First-principles data

With r2SCAN+rVV10, we obtain for a 5-atom Ir cluster on graphene (lowest heaped or upright form) a minimum intra-cluster Ir-Ir bond length of 2.38 Å, a shortest distance to a surface C atom of 2.14 Å, a net Bader charge of the cluster of 0.29 e, a net spin magnetization of the cluster by Hirshfeld partitioning of 3.1 Bohr magnetons and an adhesion energy from a single-point free-cluster reference at the supported geometry (positive if bound) of 1.95 eV. With ωB97M-V//r2SCAN+rVV10, we obtain for the reaction GeH2(g) + Cl* → GeH2Cl* (insertion in a surface bond) at a surface Si atom on Si(001) surface with a 2×1 surface unit cell and Cl termination (2.36 nm² simulation cell) (remark: not checked against measurements) an adsorption energy before reaction (negative if bound) of -0.38 eV and an energy of reaction, from isolated reactants to product of -1.71 eV.